NaZr$_{6}$C$_{2}$(0001) surface [P$\bar{3}$m1, No. 164] by r2SCAN -> specific surface energy 0.33 J/m²